Simulation summary

crystal	system	method	remark	result
Ge (Fd-3m) with V on 1.56% of the Ge sites (6.8×10²⁰ cm⁻³)	periodic array of neutral dopants, at the undoped r2SCAN lattice, no spin-orbit coupling, conduction band edge taken at L	r2SCAN	the same calculation in HSE06 missed its lab check	Moss–Burstein shift from rigid-band doping of the pure host to the same hole concentration 0.637 eV; plasma effective mass of holes (undoped host, rigid bands, same carrier density) 0.287 m_e; unscreened plasma frequency ħω_p (rigid-band model of the undoped host, same hole density) 1.81 eV
amorphous In-Ga-Zn-O (In:Ga:Zn = 2:1:1)	Zn atom (bonded to 4 O; 2.69 Å from the defect) at an O vacancy holding one H (charge -1; as H on metal; the missing O was bonded to 2 In and 1 Ga; nearest metals In at 2.0 Å, In at 2.1 Å, Ga at 2.1 Å, Zn at 2.7 Å and Zn at 3.2 Å)	r2SCAN	not checked against measurements; a learned potential made the glass; it may ionize in a larger cell; metals trap two of the electrons, and in HSE06 such forms are almost never as stable as charge +1; without the cell's charged background, about 0.2 eV higher per unit of positive charge; with the core hole its sign may differ	initial-state Zn 1s core-level binding energy shift relative to the Zn average in the defect-free film -0.10 eV; initial-state Zn 1s core-level shift (CLS) from the same atom's binding energy in the pristine structure -0.09 eV
hydrogenated amorphous silicon carbonitride (a-SiCN:H, 21 at.% H, Si46N32C26H28 cell)	reaction Si-H + HBr → Si-Br + H2 of one molecule with one Si-H bond, cleavage of one 1.49 Å bond chosen for a low-lying transition state, between an attacked Si bonded to 1 H and 3 C and a leaving H bonded to 1 Si	r2SCAN+rVV10	not checked against measurements; the glass is a bond-switching model; this glass's gap and easiest reactions may be those of defects	encounter complex energy relative to the infinitely separated molecule and glass -0.16 eV
zinc-blende ZnS(110), with one H2S for each top Zn, a third of them split into SH and H	band of the rock of SH2 bonded to Zn (mixed with the wag of SH2 bonded to Zn; 3 modes per cell) at the reacting site before the step S-H* + MoO2Cl2 → S-MoO2Cl* + HCl, 1.2 nm² cell	r2SCAN+rVV10	-	portion of the band attributable to the stated motion 72 %
cubic GaAs	Pt on the Ga site (PtGa), charge +1, spin 1, about Cs symmetry, nucleus: As with 1 Pt at 2.43 Å and 3 Ga at 2.46 to 2.50 Å, 2.43 Å from the atom with the most spin, mean of 2 alike	PBEsol on HSE06 geometries	the ground state is unsure; sensitive to the k-mesh	⁷⁵As nuclear quadrupole coupling constant 31.2 MHz; atomic spin population (Voronoi partitioning) 0.158 electrons
W on Ga's site with added H near the interface of amorphous Al2O3 on β-Ga2O3(-201)	β-Ga2O3, 2.3 Å from interface 1	r2SCAN	one site in one model; the passivant doesn't stay bonded at the defect; its depth differs with its charge; this method missed its lab check	bond length O-H (q = +3) 0.973 Å; ν̃_harm(O-H), charge state +3 3618 1/cm; anharmonic ν̃(O–H) stretch, charge state +3 3423 1/cm; O-D stretch frequency in the harmonic approximation, charge state +3 2634 1/cm; ν_anh(O-D), charge +3 2530 1/cm
3C-SiC:Pb (F-43m, [Pb] = 3.0×10²¹ cm⁻³, 6.25% of C sites)	neutral dopants arranged periodically, fixed undoped r2SCAN cell, without spin-orbit interaction	r2SCAN	not checked against measurements; the doped cell is a semimetal; the valence band edge is ill-defined	computed lowest in-gap IB mean energy, E − E_VBM 0.58 eV; computed lowest in-gap impurity band, lower edge relative to the valence band maximum 0.36 eV; computed lowest gap impurity band, upper edge above the VBM 1.11 eV; occupancy of the lowest-energy impurity band lying in the gap 100 %; Pb contribution to the lowest impurity band within the band gap 33 %; weight on atoms neighboring Pb of the lowest impurity band in the band gap 23 %
SiH3SiH2SiH2 adsorbed on Si-terminated Mo3Si(110) precovered with 8.9 Si per nm²	1.35 nm² cell	rev-vdW-DF2	-	d(Si_ads–Mo_surf), shortest 2.55 Å; shortest Si(adsorbate)–Si(surface) bond length 2.71 Å; d(H_ads–Mo_surf), shortest 1.83 Å; longest Si-H bond length in the adsorbate 1.71 Å; d_max(Si-Si) within the adsorbate 2.37 Å
the reaction Ir(acac)3* → Ir(acac)2* + acac* on Ir(100)	acac: acetylacetonate	rev-vdW-DF2	DFT didn't follow the whole path	Ir-O bond length in the transition state (breaking bond) 2.07 Å; rigid-slab imaginary frequency at the first-order saddle point, given as a positive number 75 1/cm; transition-state net Bader charge of the adsorbate -0.62 e; ZPE correction to Ea,fwd -0.06 eV
a rearranged form of fluorinated α-Al2O3(1-102), with terminal F and bridging F, after adsorbing 4.9 HF per nm²	1.22 nm² cell	rev-vdW-DF2//r2SCAN+rVV10	a rebuilt layer, which a real surface needn't reach	change in vacuum level on surface modification, aligned to the potential in the slab interior 0.13 eV
rock-salt MgO	Fe on the Mg site (FeMg), charge +2, spin 2, about D4h symmetry, nucleus: Mg with 6 O at 2.06 to 2.14 Å, 3.01 Å from the atom with the most spin, mean of 4 alike	DD-PBE0 on HSE06 geometries	-	magnesium-25 quadrupole coupling constant eQV_zz/h -2.41 MHz; atomic spin population (Voronoi partitioning) 0.002 electrons
the reaction Mo((CH3)3CN)2Cl2* + Si* → Mo((CH3)3CN)2Cl* + SiCl* on Mo(110) precovered with 11.4 Si per nm²	1.75 nm² cell	RPBE//rev-vdW-DF2	the surface itself rearranges; the clean surface's cell may differ in width	TS energy shift, covered minus clean surface, gas-referenced 1.98 eV
bromellite (BeO)	B–F defect pair (BBe–FO), most stable configuration of each charge state	HSE06	not checked against measurements	V_rel (q = -1, EF = VBM) 10.7 Å³; V_rel (q = -1, EF = CBM) 2.7 Å³; slope of defect formation energy vs. (001) biaxial tensile strain, charge state -1, Fermi level at VBM -339 meV/%; strain derivative of the defect formation energy for uniaxial stress along [100] (tensile strain positive), charge state -1, EF at the VBM, minimum over defect orientations -147 meV/%; maximum strain derivative of the defect formation energy over orientations, uniaxial tension along [100], charge state -1, Fermi level at the VBM -93 meV/%
substitutional lanthanum (La_Al) near the interface in an amorphous Al2O3-on-InGaZnO4 stack, both layers amorphous	0.7 Å into the amorphous InGaZnO4 from interface 2, at a site bonded to 4 O, Fermi level at the VBM of amorphous InGaZnO4, against double hcp La and fcc Al	r2SCAN	one site in one model; includes a wider rearrangement of the stack; not checked against measurements	E_f (q = 0) 0.22 eV
amorphous In-Ga-Zn oxide (In:Ga:Zn = 1:4:1)	O atom (bonded to 3 Ga; 3.29 Å from the defect) at an O vacancy (charge 0; the missing O was bonded to 1 In, 1 Ga and 1 Zn; nearest metals Ga at 1.5 Å, In at 1.6 Å, Zn at 2.2 Å, Ga at 3.3 Å and Ga at 3.6 Å)	LAK on r2SCAN geometries	such values missed their lab check; a learned potential made the glass	nuclear quadrupole coupling constant C_Q of ¹⁷O 4.10 MHz
monoclinic HfO2	N–vacancy defect pair (NO–VO), at O sites with 4 Hf neighbors (average 2.20 Å) and 3 Hf neighbors (average 2.08 Å), spin moment 1 μB in the 0 charge state and 0 μB in the -1 charge state, with the -1 charge state in a metastable structure	r2SCAN	such energies were too low in their lab check	vertical optical ionization energy, electron to the conduction band, initial charge state -1 1.78 eV
Si3N4(10-10) (β phase, clean surface + 4.5 adsorbed HBr per nm²)	removal of one surface atom as NH3(g), 1.32 nm² slab cell	HSE06//r2SCAN+rVV10	not checked against measurements; a rebuilt layer, which a real surface needn't reach; an upper bound	removal energy of the most easily removed site found, with surface species providing any ligands 6.74 eV
transition state for Cl diffusion into Si/Ti-terminated Ti5Si3(0001)	chlorine coverage 2.1 nm⁻², connecting the most favorable sites on the surface and at most 2.15 Å beneath it	rev-vdW-DF2	-	maximal displacement magnitude among host atoms 0.38 Å; host-lattice strain energy 1.01 eV
the reaction CH3OH* → CH3O* + H* on Ru(10-15) precovered with 1.8 (Cp) per nm²	1.69 nm² cell	r2SCAN+rVV10//rev-vdW-DF2	not checked against measurements	energy change of the surface reaction, each species adsorbed on its own -1.05 eV
α-cristobalite SiO2(101) with 4.9 single silanols per nm²	N atom (in a molecule with no bond to the surface; bonded to 2 C and Mo; accepting an H bond from O; one of 2 alike) of intact adsorbed Mo(NtBu)2(NMe2)2, coverage 0.61 per nm²	HSE06 ΔSCF on r2SCAN+rVV10 geometries	its lab check passed, but had no case like this	N 1s BE (vs. E_vac of the adsorbate-free surface, one-point calibration to experiment) 403.98 eV
amorphous In-Ga-Zn-O (In:Ga:Zn = 2:1:2)	Ga atom (bonded to 5 O at 1.83 to 2.09 Å), quenched sample no. 7, free of defects	r2SCAN	such values missed their lab check; a learned potential made the glass	⁷¹Ga quadrupolar coupling constant C_Q -18.4 MHz; electric-field-gradient (EFG) asymmetry η 0.71
the aqueous cleavage of the Si-N bond of Si(OSiH3)3-NHSiH3 (a cluster model of silicon oxynitride) by HF2⁻ with NH4⁺	3 further explicit waters, etchant at 1 mol/L, its parts already together, associative path	ωB97M-V/SMD//B3LYP-D4	this method missed its lab check	product complex (PC) electronic energy relative to infinitely separated reactants -101.3 kJ mol⁻¹
amorphous Ga-Zn oxide (Ga:Zn = 5:1)	O atom (neighbours Ga at 1.82 Å (which has 4 O), Ga at 1.87 Å (4 O), Ga at 2.06 Å (5 O)), defect-free, quenched sample 3, 1 eV broadening, energy scale calibrated to ZnO's measured peak	r2SCAN with a full core hole	not checked against measurements; a learned potential made the glass	X-ray absorption cross-section σ at O K-edge peak 1 of 2 1.16 Mb; O K-edge XANES peak height (absolute cross section, 2nd of 2 peaks) 1.05 Mb
the reactant complex of the gas-phase ligand exchange WOF4 + Al(N(CH3)2)3 → WO(N(CH3)2)F3 + Al(N(CH3)2)2F	singlet	PW6B95-D3(BJ)//ωB97X-D3(BJ)	not checked against measurements	298 K enthalpy referenced to the isolated reactants -136.1 kJ mol⁻¹